LuTa₃O₉ (P2₁/m) / GGA-PBEsol / cell volume per atom: 12 A^3/atom
ordered Cd₀.₅Hg₀.₅S₀.₅Te₀.₅ (P4/mmm), same cell size and shape as GeHgSTe / GGA-PBEsol / mean distance to the closest neighbouring atom: 2.829 Å / mean bond length between the Cd site and its 6 nearest neighbours: 2.871 Å